RbIn₂CrF₁₀ (space group Pmma, orthorhombic) was studied in PBE+U, where its lattice constant a equals 8.014 Å, its unit-cell edge length b equals 7.763 Å and its lattice parameter c equals 6.743 Å.